First-principles data

crystal, space group, method, density of states within about 0.4 eV of the Fermi level [states/eV per atom]
Rh4MgSe8, "F-43m, #216", r2SCAN+SOC, 0.605